Ga for Si in the film (site 5, with 5 Ti and 3 Si as neighbours) at a contact of amorphous Ti0.50Si0.50 on Si, sample 1 by r2SCAN (VASP, relaxed) -> segregation energy from the bulk -0.754 eV, shift of the electron barrier -0.0475 eV, volume added by the dopant 1.35 Å³
Se_i in the a-Ti0.50Si0.50 layer of a contact to Si (site 3, coordination 1 Ti + 6 Si, sample 22) by HSE06+SOC -> segregation energy from the bulk -1.75 eV, shift of the electron barrier -0.0897 eV
substitutional Sn on Si site 2 (4 Ti and 4 Si neighbors) in the film of the amorphous Ti0.50Si0.50/Si contact (sample 3) by PET-MAD (a learned potential, unrelaxed) -> segregation energy from the bulk 0.41 eV
Ga substituting for Si in atomic plane 3 of the interface between amorphous Ti0.50(Si,Ge)0.50 and Si0.5Ge0.5 (site 2, coordinated by 1 Ge and 3 Si, sample 13) by HSE06+SOC -> segregation energy from the bulk -0.608 eV, shift of the electron barrier 0.327 eV
In-doped a-Ti0.50Si0.50/Si contact (sample 9, dopant on Si site 2 in plane 3, with 4 Si neighbors) by PET-MAD (a learned potential, unrelaxed) -> segregation energy from the bulk -0.517 eV
substitutional arsenic impurity at the amorphous-Ti0.50Si0.50-on-Si contact (sample 26, atomic plane 1, Si site 1, first shell of 3 Ti and 3 Si) by PET-MAD (a learned potential, unrelaxed) -> segregation energy from the bulk 0.00826 eV
Se for Si in plane 3 (site 2, with 1 Ge and 3 Si as neighbours) at a contact of amorphous Ti0.33(Si,Ge)0.67 on Si0.5Ge0.5, sample 4 by HSE06+SOC -> segregation energy from the bulk -1.04 eV, shift of the electron barrier -0.206 eV
substitutional B on Si site 1 (1 Ti and 3 Si neighbors) in the film of the amorphous Ti0.50Si0.50/Si contact (sample 10) by PET-MAD (a learned potential, unrelaxed) -> segregation energy from the bulk -0.0297 eV
antimony dopant on germanium site 17 (surrounded by 5 Ti, 1 Ge and 3 Si) in an amorphous Ti0.50(Si,Ge)0.50 contact layer on Si0.5Ge0.5 (wide sample 3) by HSE06+SOC -> segregation energy from the bulk -0.336 eV, shift of the electron barrier 0.00492 eV
P for Ge in plane 2 (site 3, with 2 Ge and 2 Si as neighbours) at a contact of amorphous Ti0.50(Si,Ge)0.50 on Si0.5Ge0.5, sample 1 by PET-MAD (a learned potential, unrelaxed) -> segregation energy from the bulk 0.0144 eV
S for Si in plane 4 (site 6, with 4 Si as neighbours) at a contact of amorphous Ti0.50Si0.50 on Si, wide sample 8 by r2SCAN (VASP, relaxed) -> segregation energy from the bulk -1.38 eV, shift of the electron barrier -0.430 eV, volume added by the dopant 3.77 Å³
As substituting for Si in atomic layer 1 (site 4, coordinated by 3 Ti, 1 Ge and 2 Si) in sample 21 of an amorphous Ti0.50(Si,Ge)0.50 contact on Si0.5Ge0.5 by r2SCAN (VASP, relaxed) -> segregation energy from the bulk -0.96 eV, shift of the electron barrier -0.103 eV, volume added by the dopant 3.89 Å³
substitutional Sb on Si site 1 (3 Ti and 3 Si neighbors) in the film of the amorphous Ti0.50Si0.50/Si contact (sample 15) by PET-MAD (a learned potential, unrelaxed) -> segregation energy from the bulk -0.628 eV
P_Si defect with 4 Ti and 3 Si in its coordination shell at site 6 in plane 1 of the Si/a-Ti0.50Si0.50 junction (wide sample 4) by r2SCAN (VASP, relaxed) -> segregation energy from the bulk -0.819 eV, shift of the electron barrier 0.00846 eV, volume added by the dopant 0.725 Å³
Al for Ge in plane 1 (site 3, with 2 Ti, 1 Ge and 2 Si as neighbours) at a contact of amorphous Ti0.33(Si,Ge)0.67 on Si0.5Ge0.5, sample 3 by r2SCAN (VASP, relaxed) -> segregation energy from the bulk -0.61 eV, shift of the electron barrier 0.244 eV, volume added by the dopant 0.0228 Å³